DFT results

Q: What does PBE give for PdNiGe [P4/nmm] (species: S, start: crystal)?
A: The negative of the reaction energy (−ΔEr) with solid S is 0.38 eV per S atom and the first-step sulfur uptake by weight of starting material is 15.7 %.

Q: What does r²SCAN give for CuYTeSe [P3m1]?
A: The density ρ is 5.89 g/cm³ and the crystal binding energy relative to isolated atoms is 4.41 eV per atom.

Q: What does r²SCAN give for In6Rh [Pmn2_1]?
A: The density ρ is 7.76 g/cm³, the E_compound − E_competing phases is 8 meV atom⁻¹, the crystal binding energy relative to isolated atoms is 3.05 eV per atom and the Fermi-level density of states is 0.35 per eV per atom.

Task: estimate the r²SCAN result for MnOsSb [F-43m].
Answer: enthalpy of formation 0.02 eV per atom

Q: What does PBE give for TiBa2O4 [C2/m]?
A: The density ρ is 5.08 g/cm³, the E_compound − E_competing phases is 12 meV atom⁻¹ and the crystal binding energy relative to isolated atoms is 6.10 eV per atom.
Measurements on TiBa2O4 (P21/c) find a density of 5.3 g/cm³ (pycnometric).

Q: What does PBEsol give for Tc2CaSi2 [I4/mmm]?
A: The magnetic moment is 0.00 μ_B/atom.

Task: estimate the PBE+U result for MoCr3O8 [Immm].
Answer: calculated energy gap 0.00 eV

Q: What does r²SCAN give for RbBF4 [P4_2/nmc]?
A: The magnetic moment is 0.00 μ_B/atom.

Q: What does r²SCAN give for TiC [P6_3/mmc]?
A: The magnetic moment is 0.00 μ_B/atom.

Q: What does r²SCAN give for RuYbCa2O6 [P2_1/c]?
A: The calculated minimum direct energy gap is 0.72 eV.

Q: What does HSE06 give for Lu2TeO6 [P-31c]?
A: The calculated minimum direct energy gap is 4.92 eV.

Q: What does r²SCAN give for Pd4Ce3Si4 [Immm]?
A: The calculated energy gap is 0.00 eV.

Q: What does r²SCAN give for ordered In0.5Ga0.5Te [R3m]?
A: The volume per atom is 34.6 A^3/atom.

Q: What does r²SCAN give for delafossite-type NbCuN2?
A: The enthalpy of formation is -0.58 eV per atom.

Q: What does r²SCAN give for ErS2 [P-62m] (remark: 4f moments left out)?
A: The magnetic moment is 0.00 μ_B/atom.

Q: What does r²SCAN give for W3Ag2Ba2O12 [P1]?
A: The volume per atom is 18.0 A^3/atom.

Task: estimate the r2SCAN+U result for MnSrO2 [P2/m].
Answer: volume per atom 13.8 A^3/atom

Task: estimate the r2SCAN+rVV10 result for TlNaCl2 [P6_3/mmc].
Answer: volume per atom 26.2 A^3/atom

Task: estimate the PBE result for MoRbF6 [P4_2/mcm].
Answer: calculated minimum direct energy gap 0.22 eV

Q: What does HSEsol give for chalcopyrite AgGaS2 [I-42d]?
A: The calculated energy gap is 2.18 eV.
In the lab, it shows a band gap of 2.7 eV.

Task: estimate the r2SCAN+rVV10 result for ordered Sn0.5Ge0.5F4 [Amm2].
Answer: enthalpy of formation -2.59 eV per atom

Q: What does HSE06 give for SnCu2BaS4 [Ama2]?
A: The calculated minimum direct energy gap is 2.03 eV.
As measured, SnCu2BaS4 (trigonal, P31) has a band gap of 1.96 eV.

Q: What does r²SCAN give for Fe2Ca3O5Cl2 [I4/mmm]?
A: The volume per atom is 14.4 A^3/atom.

Q: What does r2SCAN+rVV10 give for CsI3 [Pnma]?
A: The density ρ is 4.59 g/cm³, the E_compound − E_competing phases is -13 meV atom⁻¹ and the crystal binding energy relative to isolated atoms is 2.24 eV per atom.
When it is measured, the density is 4.47 g/cm³.